Calculated properties

HSE06 gives oxygen vacancy (V_O) close to the interface between amorphous La₂O₃ and amorphous SiO₂ (site in the amorphous La₂O₃ film, 1.8 Å off interface 1, CN = 4 (La)) (remark: one site in one model; a metastable level; the glass itself may hold the carrier; the defect moves or rebonds away from this site; a nearby site is lower; a lower state of another sort isn't counted; not converged with the cell's size; a lower structure may be missing; this method missed its lab check; includes rebonding) an optical (vertical) transition level ε_opt(+2→+1) with respect to the valence band maximum of amorphous La₂O₃ of 4.90 eV, an optical (vertical) transition level ε_opt(+1→+2) with respect to the valence band maximum of amorphous La₂O₃ of 2.33 eV and a mass-weighted atomic displacement on charge capture or emission, ΔQ (+2/+1) of 22.0 amu^½ Å.